monoclinic HfO2 [P21/c], Ca on Hf's site next to S on O's site | HSE06 hybrid DFT (remark: the host may rearrange around Ca_Hf–S_O(+6); Ca_Hf–S_O(+6) may not be converged) | metastable transition level (6+/5+) above E_v: 0.77 eV | metastable transition level (6+/5+) below E_c: 4.92 eV
HfZrO4 [Pc], Ga on Hf's site next to Mg on Hf's site, an ordered alloy | r2SCAN meta-GGA (remark: the host may rearrange around Ga_Hf–Mg_Hf(-1)) | metastable double acceptor level (−/2−) above E_v: 0.80 eV
m-zirconium oxide, C_O-Mg_Zr | r2SCAN meta-GGA | metastable transition level (4+/3+) above E_v: 2.33 eV | metastable triple donor level (3+/2+) above E_v: 1.08 eV | metastable double donor level (2+/+) above E_v: 2.78 eV | metastable donor level (+/0) above E_v: 2.65 eV | metastable acceptor ionization energy (0/−): 2.98 eV | metastable double acceptor level (−/2−) above E_v: 2.84 eV